Computed values

compound  symmetry  functional  remark  result
CuNi(SO₄)₂  P2₁/c, No. 14  r2SCAN+U  -  compression modulus 77 GPa
Cs₃RbTe₂  P4̄m2, No. 115  HSE06  -  calculated VBM–CBM gap 2.56 eV
RbSrTiF₆  Imma, No. 74  r2SCAN+U  -  nearest-neighbour Ti–F distance 1.95 angstrom; nearest-neighbour Sr–F distance 2.36 angstrom; nearest-neighbour Rb–F distance 2.87 angstrom
C₂₀H₁₂F₄N₂  P2₁/c, No. 14  r2SCAN+rVV10 shifted to the HSE06 gap  -  refractive index for 589 nm light polarised parallel to the b-axis 1.71; principal refractive index at 589 nm (axis inclined 26° to c) 1.90; index of refraction at 589 nm along a principal axis tilted 20° from a 2.65
Sr₂SnBi₂  P4/mbm, No. 127  r2SCAN+rVV10  -  EFG V_zz (Bi) -68.7 ×10²¹ V/m²; asymmetry parameter η of the Bi EFG tensor 0.43; Bi quadrupolar coupling constant C_Q (absolute value) 701 MHz; maximum bismuth nuclear quadrupole resonance (NQR) frequency 115 MHz
ScBr₃ (scandium bromide)  C2/m, No. 12  r2SCAN+rVV10 shifted to the HSE06 gap  -  absorption threshold for vertical transitions at α = 1 μm⁻¹ 4.31 eV; calculated absorption onset energy minus bandgap 0.26 eV; absorption threshold for vertical transitions at α = 10 μm⁻¹ 4.41 eV; direct optical absorption coefficient α at λ = 589 nm 0.00 per μm; ideal solar cell efficiency η (thickness L = 0.5 μm, direct absorption) 0.0 %
SrErIO₆  P3̄1c, No. 163  HSE06  4f levels left out  calculated smallest valence-to-conduction band separation at the same k-point 4.67 eV; calculated SOC-corrected band gap 4.54 eV; calculated E_g^dir (with SOC) 4.65 eV
SrCdAs₂O₇  P1̄, No. 2  r2SCAN  -  mean Bader basin volume V_Bader of Sr 17.0 Å^3; mean Bader basin volume V_Bader of Cd 14.4 Å^3; mean Bader basin volume V_Bader of As 7.6 Å^3; mean Bader basin volume V_Bader of O 14.8 Å^3